DFT results

At the DFT (r2SCAN) level, GaSiO3 (P-31m) shows a compression modulus of 159 GPa.

According to DFT (r2SCAN), rhombohedral Ti4CH3 (R-3m) has a compression modulus of 163 GPa.

According to DFT (r2SCAN), Sc2GeO5 (C2/c) has a compression modulus of 187 GPa.

At the DFT (r2SCAN) level, tetragonal CrNi6Ga (P4/mmm) shows a compression modulus of 201 GPa.

According to DFT (r2SCAN), monoclinic Nb2VC2 (C2/m) has a compression modulus of 235 GPa.

According to r2SCAN+rVV10, cubic perovskite RbPaO3 has a compression modulus of 147 GPa.

At the r2SCAN+U level, Fe3BO6 (Pnma) shows a compression modulus of 197 GPa.

At the DFT (r2SCAN) level, Er5P4S (I4/m) shows a compression modulus of 98 GPa.